compound & symmetry & system & theory & remark & result \\
\hline
La3AuGa2 intermetallic & P4/mmm & ε_biax = -2.25% in the (001) plane, all other strains zero & DFT-HSE06 & - & theoretical band gap 0.0 eV \\
Mn2NiGe (manganese nickel germanide) & P4/mmm & - & r2SCAN+rVV10 & - & total magnetic moment per atom 1.9 μB per atom \\
rock-salt BaTe & Fm-3m & -0.75% biaxial strain in the (001) plane & DFT-r2SCAN & - & theoretical direct band gap 2.318 eV \\
RhPt2Sn2 & P-3m1 & - & DFT-PBEsol & without LO-TO splitting & highest phonon wavenumber at q = 0 (without LO–TO splitting) 195 cm⁻¹ \\
ZrAlSb2 (zirconium aluminum antimonide) & Amm2 & - & SCAN & - & density of states within about 0.2 eV of the Fermi energy 0.279 states/eV per atom; average vF 6.919 10⁵ m/s \\
ZrScAg2Ga2 intermetallic & C2/m & - & DFT-HSE06 & - & V/N 19 Å3/atom \\
ScGaN2 (scandium gallium nitride) & P4/nmm & - & RS-DDH & - & theoretical band gap 1.3 eV \\
As1 La4 P1 Sb2 & P2/m & - & DFT-r2SCAN & - & lowest zone-center optical phonon frequency (negative if imaginary) 69.67 cm⁻¹ \\
FrTlIBr & P2/m & - & PET-MAD-S 1.6 (machine-learned potential) & doubtful: it relaxed to a cell whose proportions differ from the given one's by over 8% & formation energy -1.4 eV/atom \\
Ge3 Si1 & Imm2 & - & DFT-PBEsol & - & formation energy 0.0 eV/atom \\
CsRbBr2F2 & I4mm & - & DFT-r2SCAN & - & lowest zone-center optical phonon frequency (negative if imaginary) 36.01 cm⁻¹; direction-averaged optical dielectric constant 2.716; direction-averaged n(0) 1.648; ne − no 0.400 \\
PtPdPb intermetallic & C2/m & - & DFT-PBEsol & - & density of states within about 0.2 eV of the Fermi energy 0.386 states/eV per atom; GH 31.94 GPa; Young's modulus E in the Hill approximation 89.08 GPa; Voigt-Reuss-Hill Poisson ratio ν_VRH 0.394; longitudinal sound velocity vl (polycrystalline) 3.409 km s⁻¹; shear sound speed (polycrystalline) 1.424 km s⁻¹ \\